Calculated properties

formula	space group	functional	average distance from the Nb site to its 7 nearest neighbors [angstrom]
monoclinic MnNbSe<sub>3</sub>	No. 11	rVV10	2.743